Simulation summary

Formula & Symmetry & Method & net spin moment [Bohr magnetons per atom] \\
\hline
Ba2MnFeO5 & Fmmm & DFT (r2SCAN) & 0.1 \\
Mn4Al6WO16 & I-4 & PBE+U & 0.0 \\